DFT results

[PBE] RuSi (P213, no. 198), on the lattice of FeSi (remark: doubtful: the gap is so narrow that the bands may be inverted): directional harmonic mean hole mass ⟨1/m_h*⟩⁻¹ = 2.894 m₀
[rev-vdW-DF2] AlB3P4 (Pmm2, no. 25) (remark: doubtful): directional harmonic mean hole mass ⟨1/m_h*⟩⁻¹ = 0.469 m₀
[vdW-DF-C09] cubic perovskite NaTaO3 (remark: doubtful): directional harmonic mean hole mass ⟨1/m_h*⟩⁻¹ = 1.587 m₀
[optB88-vdW] NaBrF (I4/mmm, no. 139): directional harmonic mean hole mass ⟨1/m_h*⟩⁻¹ = 1.043 m₀